Calculated properties

crystal  symmetry  system  method  lowest q = 0 optical phonon frequency ν_opt (minus sign if imaginary) [cm^-1]
NiSiGe  No. 31  with the lattice vectors of PtSiGe  GGA-PBEsol  63.92
V₂IrC  No. 160  uniaxially strained by -0.5% along [11-20]  GGA-PBEsol  115.6
Mo₃Ag  No. 10  -  PET-OMat-S (machine-learned potential)  63.49
ordered Cd₀.₁₂₅Zn₀.₈₇₅Se₀.₂₅Te₀.₇₅  No. 25  -0.8% (010) biaxial strain  GGA-PBEsol  30.01
Co₂GaGe  No. 225  -  MACE-MPA-0 (machine-learned potential)  168.3
Li2GeO3  Cc  -  r²SCAN  135.2
V2B3  Cmcm  +1% biaxial strain in the (001) plane  GGA-PBEsol  190.8
Nb₂ZnC  No. 194  -  r²SCAN  68.64
MgTe (magnesium telluride)  No. 166  uniaxial strain ∥ [11-20]: +2%, transverse dimensions constant  r2SCAN+D3(BJ)  62.29
Zr₄NiCu  No. 97  -  MACE-MPA-0 (machine-learned potential)  73.79
RbNa₂Sc₃Te₆  No. 8  -  HSE12  65.28
Sr₂CaSbBr₂Cl  No. 123  -  HISS  36.49